DFT results

Al2PAs (R3m) by AM05 => hole eff. mass (directional harmonic avg.) 0.283 mₑ
ordered Zr0.5Ti0.5Si, (100) thin film, around 7 Å in thickness, indices relative to the ordered structure's axes by RPBE => work function φ 3.60 eV
orthorhombic TiO2(001) surface (Pnma), d_slab = 4.5 Å by WC (remark: doubtful: it includes the strain energy of another functional's geometry) => γ_surf 0.93 J/m^2 [observed: TiO2 (rutile, P42/mnm): mean surface energy 2.2 J/m² (anhydrous surface)]
tetragonal BaSnF4, 2D sheet, thickness 1 layer by GGA-PBEsol => E_vac − E_VBM 5.61 eV
orthorhombic HfTiNbN3 (Imm2), point defect V_N× (site 2 of 3), calculated in a cell of 30 atoms by GGA-PBEsol => average outward movement of the atoms coordinating the defect site 0.050 Å, maximum displacement of a host atom from its unrelaxed position 0.117 Å
AlB2-type ZrB2(11-20) surface (P6/mmm), d_slab = 4.7 Å by RPBE => work function φ 3.62 eV [observed: ZrB2 (P6/mmm): work function 3.7 eV (probably effective work function, type uncertain, thermionic emission)]
Pb3S2Se (Imm2) by GGA-PBE => ΔEf -0.55 eV per atom
tetragonal Si3GeSn2(100) surface (I-4m2), H-terminated 8.3 Å slab by PW91 => electron affinity (EA) 3.54 eV